Simulation summary

| formula | system | functional | remark | Ga 1s binding energy shift in the initial-state approximation, relative to the Ga mean in the pristine film [eV] | ΔE_B(Ga 1s, initial state) with respect to the same site in the defect-free cell [eV] |
|---|---|---|---|---|---|
| amorphous Ga-Zn oxide (Ga:Zn = 5:1) | Ga atom (bonded to 4 O; 3.98 Å from the defect) at interstitial H (charge -1; as a hydroxyl; nearest metals Zn at 2.3 Å, Ga at 2.3 Å, Ga at 2.4 Å, Ga at 2.7 Å and Ga at 3.0 Å) | DFT-r2SCAN | not checked against measurements; a learned potential made the glass; metals trap two of the electrons; includes a lasting rearrangement of the glass; without the cell's charged background, about 0.2 eV higher per unit of positive charge; with the core hole its sign may differ | 0.22 | 0.16 |
| amorphous In-Ga mixed oxide with a molar In-to-Ga ratio of 1:2 | Ga atom (with a share of the trapped electrons; neighbours O at 1.90, 1.94 and 2.16 Å; nearest metal Ga at 2.62 Å; 3.17 Å from the defect) at interstitial H (charge -1; as a hydroxyl; nearest metals Ga at 2.5 Å, In at 2.6 Å, Ga at 2.8 Å, In at 2.9 Å and Ga at 2.9 Å) | DFT-r2SCAN | not checked against measurements; a learned potential made the glass; metals trap two of the electrons, and in HSE06 such forms are almost never as stable as charge +1; includes a lasting rearrangement of the glass; without the cell's charged background, about 0.2 eV higher per unit of positive charge; with the core hole its sign may differ | 0.15 | -0.23 |